We ran r2SCAN, from the optical spectrum on AgSn5As3P [R3m] and found that its intraband plasma energy ħω_p is 5.50 eV.